First-principles data

compound & symmetry & case & functional & ΔE$_{sub}$ [eV] \\
\hline
La$_4$PdAg$_3$ & P4/mmm & point defect $\mathrm{Au_{Ag}}$ (14-fold site), 1 out of 12 & r²SCAN & -1.2 \\